Compound & Space group & System & Method & Phonon thermal conductivity κ_ph in the direction where it is highest, from the Boltzmann equation with r2SCAN at 300 K [W m⁻¹ K⁻¹] & Minimum over directions of the r2SCAN lattice thermal conductivity (LTC) at 300 K [W m⁻¹ K⁻¹] & Lattice thermal conductivity anisotropy κ_max/κ_min at 300 K (r2SCAN) & r2SCAN-BTE orientationally averaged lattice thermal conductivity at 300 K in the isotopically pure limit [W m⁻¹ K⁻¹] & Mean relative phonon linewidth at 300 K (r2SCAN) [%] & Relative coherence contribution to the lattice thermal conductivity at 300 K (BTE, r2SCAN) [%] \\
\hline
Cd1 Cr1 O4 & Cmcm, no. 63 & temperature: 300 & r²SCAN & 5.20 & 2.68 & 1.9 & 3.78 & 3.3 & 6 \\